When Cl/Mo3Si(110) (adatom, Si-terminated surface, preadsorbed F at 17.7 nm⁻²) (1.35 nm² cell) is calculated with rev-vdW-DF2 (remark: the surface itself rearranges; the layer rearranges into a higher form than its reference, and a lower one may exist), the shortest Cl–Si bond length between adsorbate and surface is 2.31 Å and the shortest Cl–Mo bond length between adsorbate and surface is 2.57 Å.